monoclinic HfO2 (P21/c), Ag on Hf's site, charge 0, spin 1/2, about C1 symmetry, nucleus: Hf with 7 O at 2.07 to 2.16 Å, 2.07 Å from the atom with the most spin
functional: PBEsol on HSE06 geometries
remark: the isotropic part lacks core polarization
isotropic component of the ¹⁷⁷Hf hyperfine tensor: -19.8 MHz
¹⁷⁷Hf anisotropic hyperfine parameter b (A∥ = a + 2b): 0.50 MHz